Simulation summary

[GFN1-xTB (tight binding)] MoNb2S8Ta in Pmm2, +1% [100] uniaxial strain (remark: doubtful: this method may have relaxed the cell to another structure than the given one): DOS near EF (about ±0.4 eV) = 0.717 states/eV per atom, uniaxial normal stress (compression negative) = 1.112 GPa